Computed values

Compound  Symmetry  System  Method  Remark  Effective mass of electrons [m0]  experiment
orthorhombic FK$_2$O$_3$P  Pnma, no. 62  [100] axis strained by +2.4%, remaining dimensions unchanged  r2SCAN  -  0.53  -
monoclinic O$_2$Si  C2, no. 5  -  revPBE+D3(BJ)  -  1.78  O2Si (amorphous): electron mass 0.5 m_e (film, tunnelling effective mass, thermally grown thin oxide, Fowler-Nordheim tunnelling)
Mg2Zn3O5  Cm  +1.2% biaxial strain in the (001) plane  PBEsol  -  0.23  -
hexagonal O$_4$SiSn  P$\bar{6}$m2, no. 187  same cell size and shape as TiSiO$_4$  PBE  -  0.60  -
tetragonal In$_3$N$_6$Sc$_2$Y  I4mm, no. 107  -  PBEsol  -  0.29  -
trigonal AlGa$_3$P$_4$  P3m1, no. 156  -  GLLB-SC  -  0.31  -
double perovskite La$_2$LiO$_6$Ta  -  ε$_{biax}$ = -1% in the (001) plane  PBEsol  doubtful  2.20  -
tetragonal O$_3$P$_4$Si$_3$Y$_2$  P$\bar{4}$2$_1$m, no. 113  -  PBE  -  0.63  -
orthorhombic FK$_2$Te$_2$Y  Cmmm, no. 65  -  MS2  -  0.36  -
monoclinic AlAs$_6$Ga$_5$  Cm, no. 8  uniaxial [001] strain of +0.8%  PBEsol  -  0.03  -
tetragonal O$_9$PbSn$_3$Sr$_2$  P4/mmm, no. 123  at 4 gigapascals  LAK  -  0.27  -
rhombohedral Al$_4$As$_3$Sb  R3m, no. 160  -  PBEsol  -  0.32  -
SnTeO4  Cmmm  -  LDA  doubtful  0.46  -
monoclinic GeSi$_9$  Cm, no. 8  at 6 gigapascals  LDA  doubtful  0.25  -
rhombohedral CsPt$_2$Se$_3$  R$\bar{3}$m, no. 166  same cell size and shape as CsPt$_2$S$_3$  BLYP  -  0.43  -
rhombohedral GaO$_6$Sc$_3$  R3, no. 146  (11$\bar{2}$0) in-plane biaxial strain of +3%, no out-of-plane cell relaxation  PBEsol  doubtful  1.60  -
orthorhombic Mo$_3$S$_8$W  Imm2, no. 44  ε$_{biax}$ = +1.2% in the (010) plane  LDA  doubtful  0.61  -
Pt$_2$S$_2$Se$_4$Ti  -  ultrathin sheet, +2% uniaxial strain along the shortest lattice vector  GFN1-xTB (tight binding)  doubtful  3.94  -
monoclinic AlIn$_2$N$_4$Sc  Cm, no. 8  uniaxial [100] strain of +2%  r2SCAN  -  0.20  -
CdZnTe2  P3m1  +1% biaxial strain in the (0001) plane, other dimensions held  PBE  -  0.06  -
CsCl-type AuCs  Pm$\bar{3}$m, no. 221  at 1 gigapascals  r2SCAN  -  0.25  -
GeSnS2Se2  -  sheet  PBE  doubtful: the gap is so narrow that the bands may be inverted  0.32  -
Cd5Se4Te  I-4m2  -  revPBE+D3(BJ)  -  0.06  -
monoclinic AlLa$_2$LuO$_6$  C2/m, no. 12  -  PBE+D3  -  0.84  -